Computed values

Sc9Hf2Zr [Immm], -2.25% uniaxial strain along [010]; rev-vdW-DF2; N(E) within ~0.4 eV of E<sub>F</sub>: 1.573 states/eV per atom
Ba2CuAl2 [R-3m]; r2SCAN meta-GGA; volumetric mass density: 3.954 g/cc; average nearest-neighbor distance: 2.899 angstrom; a-axis lattice constant: 4.276 angstrom; lattice parameter c: 31.21 angstrom; mean distance between the copper site and the 6 closest atoms: 2.544 angstrom
CaBiSe3 [C2/m]; DFT (PBEsol) (remark: doubtful: two programs disagree under PBEsol); hole conductivity effective mass (directional harmonic mean): 0.505 m_0
orthorhombic Co<sub>3</sub>Al<sub>2</sub>Ge<sub>2</sub> [Immm]; r2SCAN+rVV10; E<sub>form</sub>: -0.3 eV atom⁻¹
cubic Sc<sub>3</sub>Si [Pm-3m], on the lattice of Sc3Ga; DFT-LDA; calculated band-gap energy: 0.0 eV
rhombohedral Hg<sub>4</sub>Mg<sub>3</sub>Se<sub>2</sub>Te<sub>5</sub> [R3m]; DFT (PBEsol); calculated band-gap energy: 0.0 eV
rhombohedral YAuS<sub>2</sub> [R-3m]; SCAN+rVV10; cell volume per atom: 26 A^3/atom
tetragonal RuPtCuAl<sub>3</sub> [I4/mmm]; PET-MAD-S 1.6 (machine-learned potential); elastic-constant Debye temperature T<sub>D</sub>: 433.5 K
rhombohedral ordered MgS<sub>0.8</sub>Se<sub>0.2</sub> [R3m]; r2SCAN meta-GGA; wavenumber of the lowest-lying optical phonon at the Brillouin zone centre (negative if imaginary): 45.22 cm^-1
tetragonal Cd<sub>2</sub>ZnSeTe<sub>2</sub> [I-4m2], +2.4% shear strain between [001] and [100]; DFT-LDA (remark: without LO-TO splitting); highest Γ-point phonon frequency: 191 cm^-1
orthorhombic ScGe [Cmcm], +0.8% biaxial strain in the (001) plane; PET-MAD-S 1.6 (machine-learned potential); wavenumber of the lowest-lying optical phonon at the Brillouin zone centre (negative if imaginary): 111.2 cm^-1
FrNa2AsO4 [I-42m]; PET-MAD-S 1.6 (machine-learned potential); C<sub>44</sub>: 10.89 GPa; VRH Poisson's ratio: 0.331; polycrystalline longitudinal sound velocity: 3.662 km s⁻¹; v<sub>t</sub> (polycrystal): 1.842 km s⁻¹; elastic-constant Debye temperature T<sub>D</sub>: 235.9 K
B1 ZrN, -0.8% biaxial strain in the (111) plane; r2SCAN meta-GGA; N(E) within ~0.2 eV of E<sub>F</sub>: 0.320 states/eV per atom; average band velocity magnitude at E<sub>F</sub>: 10.45 10⁵ m/s; strain-induced change in total energy: 2.043 meV/atom; average in-plane stress (σ<sub>xx</sub> + σ<sub>yy</sub>)/2 (tensile > 0): -3.546 GPa
orthorhombic BaPb<sub>2</sub>O<sub>3</sub> [Immm]; AM05; CBM effective mass: 0.27 m_0
rhombohedral InScO<sub>2</sub> [R-3m]; HSE06 hybrid DFT; calculated band-gap energy: 0.0 eV
monoclinic In<sub>2</sub>Al [C2/m]; PET-OMAD-S (machine-learned potential); E<sub>form</sub>: 0.1 eV atom⁻¹
CV2 [P-3m1], -1.2% uniaxial strain along [11-20]; DFT (PBEsol) (remark: doubtful); average band velocity magnitude at E<sub>F</sub>: 2.129 10⁵ m/s
orthorhombic VClBr<sub>3</sub> [Pmn2<sub>1</sub>]; DFT-LDA; N(E) within ~0.2 eV of E<sub>F</sub>: 0.885 states/eV per atom; spin polarization around the Fermi energy: 100 %; maximum local spin moment: 1.091 μ_B
tetragonal LuNi<sub>2</sub>Si<sub>2</sub> [I4/mmm]; OFR2 (remark: doubtful: it includes the strain energy of another functional's geometry); E<sub>form</sub>: -0.8 eV atom⁻¹
monoclinic K<sub>2</sub>ThPbSeS<sub>3</sub> [Pm]; DFT (PBEsol); CBM effective mass: 0.81 m_0
hexagonal Ba<sub>2</sub>AgCuSb<sub>2</sub> [P-6m2]; TASK; calculated band-gap energy: 0.6 eV
tetragonal W<sub>2</sub>Rh<sub>3</sub>Zn [P4/mmm]; optB86b-vdW; N(E) within ~0.2 eV of E<sub>F</sub>: 0.527 states/eV per atom
tetragonal Mo<sub>2</sub>IrRh [P4/mmm]; BEEF-vdW; cell volume per atom: 15 A^3/atom
rhombohedral La<sub>4</sub>Cd<sub>3</sub>Ga [R-3m]; PET-OMAD-S (machine-learned potential); E<sub>form</sub>: -0.4 eV atom⁻¹
orthorhombic Ag<sub>2</sub>TiS<sub>3</sub> [Cmc2<sub>1</sub>]; SevenNet-0 (machine-learned potential) (remark: without LO-TO splitting); highest Γ-point phonon frequency: 415 cm^-1
hexagonal Ta<sub>4</sub>Cr<sub>3</sub> [P6/mmm], +1.2% uniaxial strain along [0001]; HISS+SOC; calculated band-gap energy: 0.0 eV
tetragonal ScZrZn [P4/nmm]; HSE06 hybrid DFT; N(E) within ~0.2 eV of E<sub>F</sub>: 0.636 states/eV per atom; modulus of rigidity (Hill average): 48.50 GPa; aggregate Young's modulus Y (VRH): 121.8 GPa; C<sub>11</sub>: 140.9 GPa; C<sub>12</sub>: 37.87 GPa; C<sub>13</sub>: 69.92 GPa
rhombohedral ordered Be<sub>2</sub>Si<sub>0.5</sub>Ge<sub>0.5</sub> [R-3m]; DFT (PBEsol); N(E) within ~0.2 eV of E<sub>F</sub>: 0.130 states/eV per atom; modulus of rigidity (Hill average): 49.05 GPa; aggregate Young's modulus Y (VRH): 126.4 GPa; C<sub>11</sub>: 180.8 GPa; C<sub>12</sub>: 70.02 GPa; C<sub>13</sub>: 49.69 GPa
rhombohedral ZnAlBiS [R3m]; PET-OMAD-S (machine-learned potential); cell volume per atom: 25 A^3/atom
orthorhombic La<sub>2</sub>AlSn [Amm2]; DFT (PBEsol); E<sub>form</sub>: -0.6 eV atom⁻¹
9R-BaRuO<sub>3</sub> [R-3m], -0.8% uniaxial strain along [0001]; HSE06 hybrid DFT; N(E) within ~0.4 eV of E<sub>F</sub>: 0.351 states/eV per atom; strain-induced change in total energy: 0.623 meV/atom; uniaxial tensile stress (negative in compression): -1.899 GPa
tetragonal ordered CuIn<sub>0.5</sub>Ga<sub>0.5</sub>S<sub>2</sub> [I-4], +1.5% uniaxial strain along [110], other dimensions held; HSE06 hybrid DFT; calculated E<sub>g</sub>^dir: 1.658 eV; strain-induced change in total energy: 1.713 meV/atom; uniaxial tensile stress (negative in compression): 1.772 GPa